Task: estimate the r2SCAN+rVV10 result for the reaction H2(g) + C2H5* → H* + C2H6(g) (exchange with a surface group; the molecule's H atom bonds to the surface group's C atom, and the rest of the molecule stays on the surface) at a surface In atom on InN (11-20) surface, otherwise clean (with an H-terminated N neighbour, 1.40 nm² supercell) (remark: not checked against measurements).
Answer: activation barrier (from the adsorbed state) 1.42 eV, transition-state energy (relative to the separated reactants) 1.28 eV, reverse barrier (from the adsorbed products) 1.88 eV and overall barrier (largest rise from any state to a later one, desorption included) 1.42 eV

Task: estimate the r2SCAN+rVV10 result for Sc,W-codoped polar orthorhombic Hf0.5Zr0.5O2 (Pca2₁) with 6.25% Sc and 3.12% W on the cation sites (zero stress, one Zr15Hf14Sc2WO64 SQS supercell, coherent switching, oxygen moving across the cation planes, Pbcm pathway) (remark: this method missed its lab check; real films switch at far lower fields).
Answer: intrinsic coercive field from the path's steepest slope (forward) 15.7 MV/cm and intrinsic coercive field from the path's steepest slope (backward) 15.7 MV/cm

Task: estimate the binary-encounter-Bethe (BEB) theory on G0W0 levels//ωB97X-D3(BJ) result for gaseous GaH2Ph (name: dihydrido(phenyl)gallium) (remark: not checked against measurements).
Answer: total electron-impact ionization cross section at 10 eV 0.226 Å², total electron-impact ionization cross section at 12 eV 1.22 Å², total electron-impact ionization cross section at 15 eV 3.35 Å², total electron-impact ionization cross section at 20 eV 7.33 Å², total electron-impact ionization cross section at 30 eV 12.9 Å² and total electron-impact ionization cross section at 50 eV 17.3 Å²

Task: estimate the rev-vdW-DF2 result for dissociation of adsorbed Ru(1,3-cyclohexadiene)(CO)3 into Ru(cyclo[CH2CHCHCHCHCH])(CO)3* and H* over Ru(10-15) at a precoverage of 5.9 NH per nm² (1.69 nm² cell, chd: 1,3-cyclohexadiene) (remark: this method missed its lab check on clean surfaces' barriers; the layer rearranges into a higher form than its reference, and a lower one may exist; the search may have missed a lower arrangement of the layer; DFT didn't follow the whole path).
Answer: energy of the transition state relative to the gas-phase reactant -1.37 eV

Task: estimate the optB86b-vdW on r2SCAN geometries result for Ru migration by the vacancy mechanism in Ni2Al3 (P-3m1) (on Al's site, paired with a vacancy of Al) (remark: the same calculation in r2SCAN missed its lab check).
Answer: activation energy of diffusion at a fixed vacancy concentration 0.96 eV

Task: estimate the HSE06 on r2SCAN geometries result for an O atom (bonded to 2 Ga and 1 Zn; 3.54 Å from the defect) at interstitial H (charge +1; as a hydroxyl; nearest metals Zn at 2.3 Å, Ga at 2.4 Å, Zn at 2.5 Å, Ga at 2.7 Å and Ga at 3.2 Å) in a-GaZnO (Ga:Zn = 2:1) (remark: such values missed their lab check; a learned potential made the glass; includes a lasting rearrangement of the glass).
Answer: quadrupole coupling C_Q of ¹⁷O 6.07 MHz

Task: estimate the ωB97M-V/C-PCM//B3LYP-D4 result for F⁻ attack on a SiF3-OSi(OH)3 cluster representing SiO2 with Si–O bond rupture in aqueous medium (explicit solvation by 6 further H2O, 1 mol dm⁻³ etchant, by an associative mechanism) (remark: this method missed its lab check).
Answer: Gibbs energy barrier at 25 °C (largest rise from the reactants or any minimum reached first) 29.1 kJ/mol and log10 of the Eyring rate per bond in s⁻¹ (25 °C, 1 mol/L of etchant) 7.7

Task: estimate the transition-state theory on r2SCAN+rVV10 result for the reaction Si-H + HCl → Si-Cl + H2 of one molecule with one Si-H bond in hydrogenated a-Si containing 10 atomic percent hydrogen (represented by H12Si108) (one bond, 1.49 Å, low-TS site, attacked Si: H 1.49 Å, Si 2.34 Å, Si 2.36 Å, Si 2.37 Å, leaving H: 1 Si) (remark: not checked against measurements; a learned potential made the glass; other bonds change too; some cells of the glass have a lower form; the highest of 3 saddles; a higher saddle may lie on the way; no tunnelling or back reaction).
Answer: log10 of the rate per bond in s⁻¹ (in equilibrium with the gas at 1 bar, 400 °C) 0.2 and log10 of the rate per bond in s⁻¹ (in equilibrium with the gas at 1 bar, 900 °C) 3.0

Task: estimate the r2SCAN result for Ca on Ga's site next to Mn on Ga's site in wurtzite GaN (P63mc) (net spin 4 μB at charge -1 and 5 μB at charge -2) (remark: the pair isn't bound at some charges; this method missed its lab check).
Answer: transition level above valence band (-1/-2) 2.22 eV and transition level below conduction band (-1/-2) 0.14 eV

Task: estimate the ωB97X-D3(BJ) result for the gas-phase proton-transfer reaction Si(CH3)2(OH)2 + H2O → Si(CH3)(OH)3 + CH4.
Answer: Si-C distance (reacting bond in the first reactant) 1.86 Å, Si-C Mayer bond order (reacting bond in the first reactant) 1.13, Hirshfeld charge on the Si in the first reactant 0.48 e, H-O distance (reacting bond in the second reactant) 0.96 Å and H-O Mayer bond order (reacting bond in the second reactant) 1.00

Task: estimate the r2SCAN+rVV10 result for the point defect Fe_{i} in Al4Sb3As (P-43m) (ordered phase of the alloy) (remark: a lower state may be missing).
Answer: unpaired electrons (charge +1) 3, unpaired electrons (charge 0) 2, local moment on the Fe atom (charge +1, in its PAW sphere) 2.82 μB and local moment on the Fe atom (charge 0, in its PAW sphere) 2.30 μB

Task: estimate the r2SCAN result for a Ga atom (bonded to 5 O; 3.89 Å from the defect) at an O vacancy holding one H (charge +1; as H on metal; the missing O was bonded to 2 In and 2 Ga; nearest metals Ga at 1.6 Å, In at 2.2 Å, In at 2.3 Å, Ga at 2.6 Å and Ga at 3.6 Å) in a-InGaO (In:Ga = 1:1) (remark: such values missed their lab check; a learned potential made the glass).
Answer: quadrupole coupling C_Q of ⁷¹Ga 23.2 MHz and field-gradient asymmetry η 0.22

Q: What does r2SCAN+rVV10 on rescaled r2SCAN geometries give for the point defect F_{i} in IrSi (Pnma) (F_Si plus the kicked-out Si atom, p_F2 = 1 bar, competing compounds not considered) (remark: not checked against measurements)?
A: The log10 of the solubility in F atoms per host atom (100 °C) is -11.0, the log10 of the solubility in F atoms per host atom (400 °C) is -8.0 and the log10 of the solubility in F atoms per host atom (800 °C) is -6.6.

Q: What does r2SCAN-D4/SMD//B3LYP-D4 with no outer waters give for the aqueous conversion of [Mn(C6H6O7)(H2O)3] (octahedral, sextet, ligand bound by 1 alcohol OH and 2 carboxyl O, protonated at carboxyl O and coordinated alcohol O) to [Mn(C6H6O7)(H2O)5] (octahedral, sextet, ligand bound by 1 carboxyl O, protonated at alcohol O and carboxyl O) (balanced by liquid water; ligand, in any protonation state: citrate) (remark: not checked against measurements)?
A: The standard Gibbs energy change at 25 °C is 7.9 kJ/mol.

Q: What does r2SCAN give for an arsenic dangling bond with three Ga neighbours plus an added H atom, near the interface of a HfO2 on GaAs(110) stack (in GaAs, 1.1 Å from interface 2 (lower (110) face of GaAs, against HfO2)) (remark: one site in one model; a lower structure may be missing; not checked against measurements)?
A: The passivation reaction energy (negative if exothermic) exchanging atoms with H2 molecules (Fermi level at mid-gap of GaAs) is -0.16 eV.

Task: estimate the HSE06 result for the point defect Ir_{B} in Al7BN8 (Cm) (ordered phase of the alloy).
Answer: emission width at 300 K (hole capture at charge -1) 0.63 eV

Q: What does ωB97M-V//ωB97X-D3(BJ) give for the formation of atomic Cu and SiCl3I from CuI and SiCl3 by gas-phase abstraction?
A: The Eckart tunneling factor at the highest transition state (100 °C) is 1, the Eckart tunneling factor at the highest transition state (200 °C) is 1, the Eckart tunneling factor at the highest transition state (300 °C) is 1 and the Eckart tunneling factor at the highest transition state (400 °C) is 1.

Q: What does r2SCAN+rVV10 give for AlEt3 adsorbed on aminated monoclinic HfO2(001), with 3.8 bridging NH2 and 3.8 bridging OH per nm² (coverage 0.95 per nm², intact) (remark: the surface is metastable, as it has a lower form)?
A: The net Bader charge on the adsorbate is 0.04 e and the vacuum level shift on adsorption is 0.85 eV.

Q: What does HSE06 give for the point defect Fe_{i} in alpha-Al2O3 (minimum-energy configuration at every charge state) (remark: the spin is unsure; not checked against measurements)?
A: The relaxation volume (charge +2, Fermi level at the valence band top) is 9.9 Å³, the relaxation volume (charge +2, Fermi level at the conduction band bottom) is 26.3 Å³, the slope of the formation energy with tensile biaxial strain in the (001) plane (charge +2, Fermi level at the valence band top) is 46 meV/% and the slope of the formation energy with tensile strain under uniaxial stress along [100] (charge +2, Fermi level at the valence band top) is 16 meV/%.

Task: estimate the r2SCAN result for the point defect W_{C} in diamond (C) (spin-polarized, total moment 0 μB at charge state -2 and 1 μB at charge state -3) (remark: an unsure charge correction; one charge would lose its carrier to a band; the carrier changes its orbital on the way; from an extrapolated curve; such barriers missed their lab check, and real ones can be far lower).
Answer: classical capture barrier from the configuration-coordinate curves (electron capture at charge -2) 0.33 eV

Q: What does LC-ωPBE-D3(BJ)/SMD//B3LYP-D4 give for the aqueous cleavage of the Si-Si bond of Si(SiH3)(OH)2-SiH3 (a cluster model of silicon) by F⁻ (1 further explicit water, etchant at 1 mol/L, associative path) (remark: this method missed its lab check; with so few waters the barrier may be far off)?
A: The Gibbs energy barrier at 25 °C (largest rise from the reactants or any minimum reached first) is 27.0 kJ/mol and the log10 of the Eyring rate per bond in s⁻¹ (25 °C, 1 mol/L of etchant) is 8.1.

Q: What does rev-vdW-DF2 give for the band of the S-H stretch of weakly hydrogen-bonded SH2 bonded to Zn (the highest in wavenumber of 3 such; one mode per cell) at the reacting site before the step S-H* + SiMe3(NMe2) → S-SiMe3* + HNMe2 on sphalerite-type ZnS(110) with a 2:1 mix of molecular and dissociated (SH + H) H2S, totaling one molecule per surface Zn (cell area 1.2 nm²)?
A: The harmonic wavenumber is 2323 cm-1.

Q: What does rev-vdW-DF2 give for the band of the Si-O stretch of OH bonded to Si and Zr (one mode per cell) at the reacting site after the step Zr-O-H* + HfCl4 → Zr-O-HfCl3* + HCl (earlier: ZrCl4 binds at O-H and loses Cl as HCl, then H2O replaces the grafted group's Cl with OH, releasing HCl (three times)) on (101) surface of α-cristobalite SiO2 with 4.9 Q³ silanols/nm² (cell area 1.6 nm²) (remark: not checked against measurements; the product may have lower forms; less sure, as it couples to atoms that were held)?
A: The infrared intensity (per cell, field normal to the surface) is 9.0 km/mol.

Q: What does r2SCAN give for an O atom (bonded to 1 In and 3 Zn; 3.22 Å from the defect) at an O vacancy (charge 0; the missing O was bonded to 1 In and 3 Zn; nearest metals Zn at 1.7 Å, Zn at 1.7 Å, Zn at 1.7 Å, In at 2.5 Å and In at 3.4 Å) in a-InZnO (In:Zn = 1:5) (remark: not checked against measurements; a learned potential made the glass; with the core hole its sign may differ)?
A: The initial-state O 1s binding-energy shift (relative to its element's mean in the defect-free film) is 0.04 eV and the initial-state O 1s binding-energy shift (relative to the same atom without the defect) is 0.04 eV.